DFT results

According to HSE06 + SOC, the InxGa1−xP (x = 0.5)/In0.5Al0.25Ga0.25As0.625P0.375 heterojunction, strained to GaAs (001) has a conduction band lineup (second layer measured from the first layer) of -0.152 eV, a valence band lineup (first layer measured from the second layer) of -0.295 eV, a theoretical band gap Eg of the first layer of 1.94 eV and a theoretical band gap Eg of the second layer of 1.49 eV. According to HSE06 + SOC, the Si1−xGex (x = 0.40625)/Ge heterojunction, strained to Ge (001) has a conduction band lineup (second layer measured from the first layer) of 0.432 eV, a valence band lineup (first layer measured from the second layer) of -0.330 eV, a theoretical band gap Eg of the first layer of 0.614 eV and a theoretical band gap Eg of the second layer of 0.716 eV. According to HSE06 + SOC, the Al0.6875Ga0.3125As0.875P0.125/AlxGa1−xAs (x = 0.1875) heterojunction, strained to GaAs (110) has a conduction band lineup (second layer measured from the first layer) of -0.105 eV, a valence band lineup (first layer measured from the second layer) of -0.334 eV, a theoretical band gap Eg of the first layer of 1.97 eV and a theoretical band gap Eg of the second layer of 1.53 eV. According to HSE06 + SOC, the Al0.375Ga0.625As0.8125P0.1875/Hg0.125Zn0.125Mg0.75S0.6875Se0.3125 heterojunction, strained to GaAs (110) (remark: this method failed a lab check: barrier for electrons) has a conduction band lineup (second layer measured from the first layer) of -0.584 eV. At the HSE06 + SOC level, the InxGa1−xAs (x = 0.6875)/In0.375Al0.625As0.5625P0.4375 heterojunction, strained to In0.5Al0.5As (001) shows a conduction band lineup (second layer measured from the first layer) of 0.840 eV, a valence band lineup (first layer measured from the second layer) of 0.443 eV, a theoretical band gap Eg of the first layer of 0.479 eV and a theoretical band gap Eg of the second layer of 1.76 eV. At the HSE06 + SOC level, the Al0.0625Ga0.9375As0.5625Sb0.4375/In0.5Al0.5As0.9375Sb0.0625 heterojunction, strained to InP (001) shows a conduction band lineup (second layer measured from the first layer) of 0.00216 eV, a valence band lineup (first layer measured from the second layer) of 0.500 eV, a theoretical band gap Eg of the first layer of 0.764 eV and a theoretical band gap Eg of the second layer of 1.27 eV. At the HSE06 + SOC level, Al0.4375Ga0.5625N/In0.0625Al0.9375N on AlN(0001) shows a conduction band lineup (second layer measured from the first layer) of 0.431 eV, a theoretical band gap Eg of the first layer of 4.26 eV and a theoretical band gap Eg of the second layer of 4.97 eV. At the HSE06 + SOC level, the In0.125Ga0.875As0.6875P0.3125/GaAs heterojunction, strained to GaAs (001) shows a conduction band lineup (second layer measured from the first layer) of -0.0299 eV, a valence band lineup (first layer measured from the second layer) of -0.105 eV, a theoretical band gap Eg of the first layer of 1.44 eV and a theoretical band gap Eg of the second layer of 1.30 eV. According to HSE06 + SOC, MgS0.3125Se0.6875/Hg0.375Cd0.625S0.0625Se0.9375 on InP(001) has a conduction band lineup (second layer measured from the first layer) of -1.87 eV, a valence band lineup (first layer measured from the second layer) of -1.13 eV, a theoretical band gap Eg of the first layer of 3.65 eV and a theoretical band gap Eg of the second layer of 0.659 eV. According to HSE06 + SOC, the CdTe/ZnxMg1−xTe (x = 0.375) heterojunction, strained to Zn0.375Mg0.625Te (001) has a conduction band lineup (second layer measured from the first layer) of 0.746 eV, a valence band lineup (first layer measured from the second layer) of 0.519 eV, a theoretical band gap Eg of the first layer of 1.22 eV and a theoretical band gap Eg of the second layer of 2.49 eV. At the a dielectric-dependent hybrid + SOC level, the β-AlInxGa1−xO3 (x = 0.5)/β-Al1.5In0.25Ga0.25O3 heterojunction, strained to β-Ga2O3 (001) shows a conduction band lineup (second layer measured from the first layer) of 0.713 eV, a theoretical band gap Eg of the first layer of 5.14 eV and a theoretical band gap Eg of the second layer of 6.21 eV. According to HSE06 + SOC, the ZnO/Mg0.3125Cd0.125Zn0.5625O heterojunction, strained to ZnO (10−10) has a conduction band lineup (second layer measured from the first layer) of 0.0891 eV, a theoretical band gap Eg of the first layer of 2.47 eV and a theoretical band gap Eg of the second layer of 2.75 eV.